Cs2Be2O3 (P21/c)
functional: r2SCAN+rVV10
indirect-exciton binding energy E_b with phonon screening included: 0.4140 eV
binding energy of the lowest excitonic state corrected for screening by lattice polarisation: 0.4140 eV
radius of the lowest-energy exciton including ionic screening: 3.6 angstrom
relative decrease in lowest-exciton binding energy from ionic screening: 49 %
upper phonon energy cutoff capturing nine-tenths of the lattice contribution to screening: 122 meV

Hg6(PF6)Te4F3 (R3)
functional: r2SCAN with independent particles and HSE06's gap
ion-clamped dielectric constant within the independent-particle approximation (IPA): 4.00
Abbe number V_d: 11.0
spread of the absorption onset energy E_onset between polarisations: 0.02 eV
abs. coeff. (589 nm): 0.00 per μm

CaPbSe2 (R-3m)
functional: DFT-r2SCAN
ε_∞: 7.72
min. optical phonon freq.: 57 1/cm
highest phonon frequency at Γ with the non-analytical term correction: 242 1/cm
total bandwidth of hyperbolic dispersion: 123 1/cm

Th3Pa2Sb4 (P63/mcm)
functional: r2SCAN+rVV10
ρ: 10.94 g/cm3
energy relative to competing phases: 57 meV/atom
cohesion energy: 5.72 eV/atom
Fermi-level density of states: 0.80 per eV per atom